{"formula": "(010)-oriented AlBN2 surface", "sg": "#26", "case": "5.0 Å film", "xc": "vdW-DF", "calculated band gap [eV]": 2.2}
{"formula": "Fe3Co3LiSi4", "sg": "#160", "xc": "GGA-PBE", "calculated band gap [eV]": 0.0}